Q: What does r2SCAN+rVV10 give for a top Al atom (originally bonded to 3 F and 3 O) carrying 2 C2H5 (the surface has 2 F fewer) on (0001) surface of fluorinated α-Al2O3, 10.2 F atoms/nm² (in a rebuilt form of the surface, 1.37 nm² cell) (remark: a state may be metastable; the starting site has a lower form; the surface has many rebuilt forms, and lower ones may exist)?
A: The Bader charge on Al is 2.47 e, the net Bader charge of all ligands is -1.47 e, the outward displacement of the Al atom is 0.70 Å, the minimum bond length of the Al atom to the surface is 1.85 Å and the CN of Al to the surface (remaining bonds, excluding ligands) is 2.

Task: estimate the r2SCAN+rVV10 result for a top Al atom (originally bonded to 5 F) carrying 3 acac (the surface has 3 F fewer) on amorphous AlF3 (1.39 nm² cell) (remark: a state may be metastable; crowded by its periodic images; one site of one small amorphous model).
Answer: Bader charge on Al 2.63 e, net Bader charge of all ligands -2.52 e, outward displacement of the Al atom 0.35 Å, minimum bond length of the Al atom to the surface 1.81 Å and CN of Al to the surface (remaining bonds, excluding ligands) 2